With DD-PBE0, we obtain for the fluorine-on-oxygen substitutional defect in InGaZnO$_4$ (amorphous, 270 K/ps cooling) (O site originally coordinated by Ga (1.80 Å) and two In (2.16, 2.17 Å), E$_F$ at the CBM, referenced to ½F$_2$ and ½O$_2$) (remark: a learned potential made the glass; not checked against measurements; one site in one model; includes a lasting rearrangement of the glass) an energy required to form the defect in charge state +1 of -0.35 eV. Calculations on the reaction Zr(CH3CH(CH2)CH3)Br3* → Zr(CH3C(CH2)CH3)Br3* + H* on Al-terminated D023-ZrAl3(110) with r2SCAN+rVV10//rev-vdW-DF2 (remark: the same calculation in rev-vdW-DF2 missed its lab check; the barrier may be too low, as DFT didn't follow the whole path) yield a forward barrier E$_a$,fwd, referenced to the adsorbed reactant of 0.53 eV. With r2SCAN+rVV10//rev-vdW-DF2, we obtain for the Langmuir–Hinshelwood step H$_2$* + Cl* → HCl* + H* on Cl-precovered (8.5 Cl per nm²) Co/Si-terminated CoSi(100) (in-plane cell area 1.17 nm²) (remark: the same calculation in rev-vdW-DF2 missed its lab check on clean surfaces' barriers; the barrier may be too high, as the path starts above the reactants' lowest state; the surface itself rearranges; the slab's lower magnetic state isn't used; it binds differently on the clean surface; the clean surface's value is doubtful) a change in transition-state energy from the clean surface, with both energies relative to the gas of 1.70 eV. Calculations on H on Sb's site in zinc-blende GaSb (F-43m) (neutral, H relaxed off the site, like an interstitial beside a vacancy) with PBEsol (partly with r2SCAN force constants) + T-matrix and Boltzmann transport (remark: the same calculation in r2SCAN missed its lab check; rough, as it's largely extrapolated to long waves; from a small supercell, whose images affect the defect strongly; the host's gap nearly or wholly closes in this functional; rough, as an atom is too loosely held to be harmonic) yield a κ$_{lat}$(300 K) at a defect concentration of 1×10²¹ cm⁻³ of 2.06 W/m·K. Calculations on tantalum trialuminide (I4/mmm, #139) (D0₂₂, equal biaxial tensile strain within the (001) plane, zero stress along the plane normal) with r²SCAN yield a minimum acoustic tensor eigenvalue ρv² under 12% biaxial strain of 32.6 GPa. With rev-vdW-DF2, we obtain for CH2CHN(CH2)CH2 adsorbed on Al-terminated Ni2Al3(10-11) a smallest bond length between C of the adsorbate and Al of the surface of 2.07 angstrom, a C-C bond length of the adsorbed species of 1.44 angstrom and a longest carbon-nitrogen bond length in the adsorbate of 1.46 angstrom. With ωB97M-V//r2SCAN+rVV10, we obtain for the ligand transfer O* + SiF4 → O-SiF3* + F*, which hands F to a top Y atom (originally bonded to 5 O) on clean bixbyite Y$_2$O$_3$(111) (surface area of 1.94 nm² per cell) (remark: not checked against measurements; the barrier may be largely the molecule's release from another site; the ligand ends on another atom) an E$_a$ from the adsorbed state of 0.33 eV, a ΔE$_{TS}$ (relative to the separated reactants) of -2.18 eV and a reverse activation barrier, E$_a$,rev of 0.76 eV. Calculations on one impact of a neutral 50 eV Ar atom on hydroxylated monoclinic HfO2(001), with 7.6 bridging OH per nm², after adding 7.6 HF per nm² (incident along the normal, aimed at a point 0.1 Å from the highest Hf atom, on a line that passes 0.70 Å from F at the top and 1.99 Å from H at the top, slab at 0 K) with r2SCAN molecular dynamics (remark: not checked against measurements; a longer run might end differently; an atom too slow to escape was removed all the same; one trajectory, not a mean) yield a count of broken slab bonds among the remaining atoms after relaxation of 1 and a number of new bonds in the slab between the atoms that remain, after relaxing of 0.00. Calculations on a 3-atom Zn cluster on monolayer h-BN (unreacted with the surface) with r2SCAN+rVV10 (remark: this method missed its lab check) yield an E$_{upright}$/heaped − E$_{flat}$ of 0.19 eV. With r2SCAN molecular dynamics, we obtain for the Sb primary knock-on atom (PKA) in aluminium antimonide (F$\bar{4}$3m, #216) (struck atom bonded to 4 Al, 144 atoms per cell, 0 K, momentum transfer along [-0.2 -1 -0.57], 29° off the direction to a bonded atom, Al lying 2.3 Å downrange at a lateral offset of 1.3 Å) a maximum displacement of the primary knock-on atom after a recoil of 17.2 eV of 3.58 angstrom. Calculations on the reaction SiH4(g) → SiH3* + H* (dissociative adsorption) at two atoms of one trimer (bare As and bare As) on bare GaAs(111)B surface in its (2×2) phase (A = 1.66 nm² per surface cell) with ωB97M-V//r2SCAN+rVV10 (remark: r2SCAN+rVV10 missed its lab check on barriers; a lower path may exist; other bonds change too) yield a barrier for the reverse reaction of 0.87 eV. Calculations on the loss of one H atom from adsorbed CH$_3$CH(CH$_3$)OH to the Mo(110) surface, leaving CH$_3$C(CH$_3$)OH* and H*, at a chlorine precoverage of 8.0 atoms per nm² (in-plane cell area 1.12 nm²) with harmonic transition-state theory on RPBE//rev-vdW-DF2 (remark: the layer rearranges into a higher form than its reference, and a lower one may exist; the barrier may be too low, as DFT didn't follow the whole path; may be too fast, as any rise to the separated fragments isn't counted) yield a log10 of the reactive sticking coefficient at 300 °C, neglecting site blocking by the layer of -23.4. Calculations on an In atom (neighbours O at 2.09, 2.11, 2.16, 2.18, 2.22 and 2.29 Å; nearest metal Ga at 2.88 Å; 4.66 Å from the defect) at an O vacancy with one H 2.5 Å away (charge 0; as H on metal; the missing O was bonded to 1 In and 3 Ga; the metals nearest to the vacant site are Ga at 1.8 Å, Ga at 2.0 Å, Ga at 2.3 Å, In at 2.6 Å and Ga at 3.2 Å) in a-In-Ga-O (cation ratio In:Ga = 1:2) with r²SCAN (remark: a learned potential made the glass; this form is never the stable one in HSE06) yield a l = 0 component of the spin population in the atom's PAW augmentation sphere of 0.002 electrons, an α minus β p-electron population in the atom's PAW sphere of 0.001 electrons and a d spin density integrated over the atom's PAW sphere of 0.000 electrons. Calculations on vacancy-compensated Zn-doped Pca2₁ Hf$_{0.5}$Zr$_{0.5}$O$_2$, Zn on 3.12% of cation sites and vacancies on 1.56% of O sites (lattice-matched to the polar phase's (001) plane under -2% biaxial strain, own minimum-energy orientation, cation disorder from a single Zr$_{16}$Hf$_{15}$ZnO$_{63}$ SQS) with LDA (remark: not checked against measurements) yield an energy relative to the polar o-phase (Pca2_1) film of -25.1 meV per formula unit. With BEEF-vdW on rev-vdW-DF2 geometries, we obtain for an ordered monolayer of the carboxylic acid C7H6O2 (R-COOH → RCOO* + ½ H2, R = phenyl) on clean gold (111) surface (grafting density 3.92 molecules/nm², 2 per simulation cell) (remark: not checked against measurements; without the herringbone reconstruction) a SAM formation energy per molecule vs the unfunctionalized surface and gas-phase precursor (negative if exothermic) of 0.35 eV and a work function of the bare surface of 5.39 eV. Calculations on a Ti atom (in C9H24N3Ti; bonded to 3 N, and to 2 Si and Ti of the surface) of reacted Ti(NEtMe)4 (split into C9H24N3Ti (on Si and Ti) and C3H8N (on Ti)) on bare, unpassivated (001) surface of the C54 polymorph of TiSi$_2$ (surface coverage 0.64 nm⁻²) with r2SCAN+rVV10 (remark: the thin slab distorts; the surface is metastable, as it has a lower form; other products may be lower) yield a shortest Ti-N bond distance of 1.95 angstrom, a longest Ti-N bond distance of 2.10 angstrom, a length of the shortest bond from titanium to surface silicon of 2.66 angstrom, a maximum Ti–Si bond distance to the substrate of 2.67 angstrom, a length of the Ti–Ti bond to the surface of 3.40 angstrom and a perpendicular height above the outermost heavy atom of the adsorbate-free substrate of 2.2 angstrom. Calculations on the reaction Si-O + CH3OH → Si-OCH3 + H-O of one molecule with one Si-O bond in organosilicate glass (SiCOH) with CH3/Si = 1 (Si$_{22}$C$_{22}$O$_{33}$H$_{66}$ model) (in the activated complex formed at one typical bond 1.63 Å long, with 3 O and 1 C around the attacked silicon and 2 Si around the outgoing oxygen at 130° to the bond) with r2SCAN+rVV10 (remark: the glass is a bond-switching model) yield a Bader effective charge of the Si being attacked of 3.16 e, a Bader charge on the leaving O atom of -1.56 e, a Bader charge on the O atom of the molecule of -1.31 e and a Bader charge of the transferred hydrogen of 0.64 e. With rev-vdW-DF2, we obtain for cyclo[CH$_2$CH$_2$CH$_2$CHCH]* on Al/Ru-terminated RuAl(110) a ΔZPE of adsorption of -0.02 eV, a net adsorbate charge (Bader partitioning of the electron density) of -0.36 e, an adsorbate-induced work function change, one adsorbate per 1.01 nm² of -0.59 eV and a highest harmonic wavenumber of the adsorbate of 3012 cm-1. With optB86b-vdW on r2SCAN geometries, we obtain for a substitutional Cd impurity at the W site (Cd$_{\mathrm{W}}$) in tungsten monocarbide (P$\bar{6}$m2, #187) (element-rich limits at μ$_i$ = μ$_i$(pure element) or where a vacancy formation energy reaches zero, other compounds neglected) (remark: not checked against measurements) a dissolution energy of Cd from bulk Cd (W-rich) of 6.06 eV and a dissolution energy of Cd from bulk Cd (C-rich) of 5.57 eV. With PBEsol, we obtain for the band of the C-H stretch of CH bonded to two C (5 modes per cell) at the reacting site after the step Si-H* + SiPh(OMe)3 → Si-SiPh(OMe)2* + MeOH on Si(100)-(2×1), with one H on each dimer atom (1.2 nm² cell) (remark: the product may have lower forms) an intensity-weighted band center in the harmonic approximation of 3095 cm-1. Calculations on the gas-phase dissociation SbCl3(thf)⁻ (in loosely held pieces) → SbCl2(thf) + Cl⁻ (thf: tetrahydrofuran) with ωB97M-V//ωB97X-D3(BJ) (remark: not checked against measurements) yield a dissociation energy (T = 0 K) of 1.56 eV. Calculations on the elementary step SiH$_3$N(CH$_3$)$_2$* → N(CH$_3$)$_2$* + SiH$_3$* over the Si termination of NbSi$_2$(10$\bar{1}$2) in the presence of preadsorbed iodine (5.2 atoms/nm²) (in-plane cell area 1.53 nm²) with RPBE//rev-vdW-DF2 (remark: the layer rearranges into a higher form than its reference, and a lower one may exist; further bonds break past the saddle) yield an apparent activation energy relative to the gas-phase reactant of 2.29 eV. With ωB97M-V/SMD//B3LYP-D4, we obtain for the intermediate in the aqueous oxidation of the Si-Si bond of SiH2(OH)-SiH3 (a cluster model of silicon) by H2O2 with NH3 (3 further explicit waters, etchant at 1 mol/L, its parts already together, multistep oxidation; at this point: adduct) a Si-Si WBO (bond to leaving group) of 0.93, an IAO charge on the central Si atom of 0.89 e and an IAO-derived partial atomic charge on the Si being displaced of 0.29 e. With PBEsol ΔSCF on r2SCAN geometries, we obtain for a Pt atom (bonded to 1 C at 1.98 Å, 6 Pt at 2.70 to 3.08 Å and 1 Hf at 3.06 Å; bonded to the added C; 0.3 Å outside the electrode's outer plane) at C on O's site (1.3 Å outside the electrode's outer plane) in a stack of monoclinic HfO2(010) between Pt(111) electrodes (remark: atoms' shifts narrowly missed their lab check; one small model of the interface; atoms move off their sites) a Pt 4f binding energy shift with respect to the average peak position within the electrode without the defect of 0.55 eV, an initial-state (IS) core-level shift ΔE$_{IS}$ of Pt 4f, with the mean binding energy inside the electrode of the defect-free system taken as zero of 0.16 eV and a Pt 4f BE shift due to core-hole screening, relative to the mean line inside the electrode with the defect absent of 0.39 eV.